First-principles data

Compound & Space group & System & Theory & Remark & Result \\
\hline
TiN(100) in which 11.2 N per nm² have been replaced by O, from an initially bare slab & - & recoil ejection of TiO from the surface, kick along the outward normal to the entire TiO group with the ligands it shares with neighbours, 4 Ti–O and 3 O–Ti surface bonds, Ti 0.88 Å beneath the top atom, cell area 0.71 nm², 0 K & r2SCAN molecular dynamics & not checked against measurements & outward kinetic energy of escaped titanium (estimated, 7.328 eV recoil) 0.16 eV; outward kinetic energy of escaped titanium (estimated, 7.731 eV recoil) 0.24 eV; residual outward E$_{trans}$ of escaped TiO (est., E$_{recoil}$ = 12.8 eV) 5.26 eV \\
O vacancy near the interface of SiO2 on Si3N4 (model 2) & - & layer: amorphous SiO$_2$, distance from interface 1: 5.4 Å, bonded atoms: 2 Si, Fermi level: VBM of a-Si$_3$N$_4$, reference: O$_2$ molecules & HISS & one site in one model; the carrier is trapped on other atoms nearby; its rebonding leaves an atom further out short of a bond; not checked against measurements & formation energy, charge state +1 5.24 eV \\
4H-SiC/SiO$_2$ heterostructure formed on the polar faces & - & Si atom (bonded to 3 C at 1.75 to 1.80 Å; 3.6 Å from the defect's centre; 1.2 Å into the 4H-SiC from the interface at the Si face (0001) of 4H-SiC) at a C dangling bond (backed by three Si, a C adatom over a second-layer C) with N in place of the C (charge 0; 0.3 Å into the amorphous SiO2 from the interface at the Si face (0001) of 4H-SiC) in a stack & r2SCAN ΔSCF on HSE06 geometries & atoms' shifts narrowly missed their lab check; one small model of the interface; atoms move off their sites; the frozen core made Si's shifts 12% too large in test molecules & Si 2p core-level shift (CLS) referenced to the same atom in the defect-free cell 0.41 eV \\
monoclinic Ga$_2$O$_3$ & - & complex of H at an interstitial site and substitutional Li on the Ga site, charge 0, spin 1/2, on the Ga site with 4 O at a mean 1.84 Å, about C1 symmetry, nucleus: Ga with 4 O at 1.82 to 1.86 Å, 3.3 Å from the atom with the most spin & hybrid DFT (HSE06) & the isotropic part lacks core polarization & smallest-magnitude principal value of the ⁶⁹Ga hyperfine tensor -15.1 MHz; middle principal value of A(⁶⁹Ga) by magnitude -16.4 MHz; principal value of A(⁶⁹Ga) with the greatest magnitude -16.7 MHz \\
α-cristobalite SiO$_2$(101) slab with 4.9 single Si–OH groups per square nanometer of surface & - & reaction O-Al(OiPr)2* + H2O → O-Al(OH)(OiPr)* + iPrOH (co-reactant's ligand exchange; following O-H* + Al(OiPr)3 → O-Al(OiPr)2* + iPrOH; the grafted Al is bonded to one O and one OH of the surface), A$_{cell}$ = 1.63 nm² & RPBE//r2SCAN+rVV10 & r2SCAN+rVV10 missed its lab check on barriers & activation energy from the adsorbed state 0.23 eV; E$_{TS}$ relative to the separated reactants -0.37 eV; ΔE‡_rev (adsorbed products → TS) 0.17 eV \\
Sb2Te3 & - & recoiling Sb atom, tetradymite structure, bonded to 6 Te, 140-atom cell at 0 K, at r2SCAN+rVV10's lattice, kicked along [-0.38 -0.62 1 0.15], 31° from pointing at a bonded neighbour, on a line that passes 1.5 Å from the Te atom 2.6 Å ahead, one trajectory after a recoil of 7.57 eV & r2SCAN molecular dynamics & - & excess potential energy over the defect-free crystal at t = 8.04 fs 0.19 eV; excess potential energy over the defect-free crystal at t = 11.33 fs 0.39 eV; excess potential energy over the defect-free crystal at t = 18.08 fs 1.09 eV; excess potential energy over the defect-free crystal at t = 25.28 fs 2.17 eV; excess potential energy over the defect-free crystal at t = 38.17 fs 3.38 eV; excess potential energy over the defect-free crystal at t = 55.1 fs 2.52 eV \\
Si$_{28}$B$_6$P$_4$O$_{75}$ model of BPSG with three B and two P for every 14 Si & - & reaction P=O + HCl → P(Cl)-OH of one molecule with one P=O bond, one site chosen for a low-lying TS, bond length 1.45 Å, attacked P neighbors: 4 O, double-bond O neighbors: 1 P & transition-state theory on r2SCAN+rVV10 & not checked against measurements; the glass is a bond-switching model; the highest of 2 saddles; no tunnelling or back reaction & decadic logarithm of the kinetic prefactor in s⁻¹ with the zero-point vibrational term at 900 °C 11.7 \\
As-vacancy defect near the interface between Al$_2$O$_3$ and In$_{0.5}$Ga$_{0.5}$As(110) & - & interface 1, upper (110) surface of In$_{0.5}$Ga$_{0.5}$As adjoining Al$_2$O$_3$: site 3.1 Å within In$_{0.5}$Ga$_{0.5}$As, bonded to 2 Ga + 2 In & hybrid DFT (HSE06) & one site in one model; includes a wider rearrangement of the stack; not converged with the cell's size; this method missed its lab check & defect transition level (+1/0) above E$_V$ of In$_{0.5}$Ga$_{0.5}$As 0.44 eV; conduction band minimum of In$_{0.5}$Ga$_{0.5}$As minus the (+1/0) charge transition level 0.08 eV; defect level (+1/0) above E$_V$ of a-Al$_2$O$_3$ 4.51 eV; separation between the amorphous Al$_2$O$_3$ conduction-band edge and the +1/0 trap level, E$_C$ − E$_t$ 0.93 eV; defect transition level (0/-1) above E$_V$ of In$_{0.5}$Ga$_{0.5}$As 0.52 eV; conduction band minimum of In$_{0.5}$Ga$_{0.5}$As minus the (0/-1) charge transition level 0.00 eV \\
InGaZnO$_4$ & P2/m & complex of substitutional W on the In site and substitutional Sn on the In site, ordered cations, on the In site with 6 O neighbours (mean 2.19 Å) and the In site with 6 O neighbours (mean 2.19 Å), spin 1 μB at q = +3 and 2 μB at q = +2, metastable configuration at q = +3 & HISS & the pair isn't bound at some charges; such values missed their lab check & photon energy of vertical emission on electron capture at charge +3, if radiative 0.24 eV; vertical photoionization energy for electron emission from charge state +2 2.52 eV; classical (Franck-Condon) emission energy for radiative hole capture at charge +2 1.53 eV; vertical absorption energy for exciting a valence band electron to the defect at charge +3 3.80 eV \\
bond scission CH$_3$CH$_2$I(a) → C$_2$H$_5$(a) + I(a) on Mo(110) with an ethylbenzene adlayer of 1.7 molecules/nm² & - & 1.75 nm² cell, PhEt: ethylbenzene & rev-vdW-DF2 & this method missed its lab check on clean surfaces' barriers; a structure isn't fully relaxed; the search may have missed a lower arrangement of the layer & transition-state energy relative to the adsorbed reactant 0.30 eV; E$_{TS}$ − E(separately adsorbed products) 2.35 eV \\
bare monoclinic HfO$_2$(001) substrate & - & ordered monolayer of the carboxylic acid C12H24O3 (R-COOH → RCOO* + H*, R = 11-hydroxyundecyl, H* on a surface anion) & r2SCAN+rVV10 on rev-vdW-DF2 geometries & this kind of calculation missed its lab check; at one density or more, includes a rearrangement of the surface & preferred areal density based on per-molecule energy (2.53 versus 3.79) 2.53 molecules/nm² \\
the reaction Ru(C6H6)(chd)* → Ru(C6H6)* + chd* on Al/Ru-terminated RuAl(110) & - & chd: 1,3-cyclohexadiene & optB88-vdW//rev-vdW-DF2 & the same calculation in rev-vdW-DF2 missed its lab check; the path may rise further; only an estimate, as no saddle converged & transition-state energy relative to the adsorbed reactant 1.49 eV; apparent activation energy relative to the gas-phase reactant 0.40 eV \\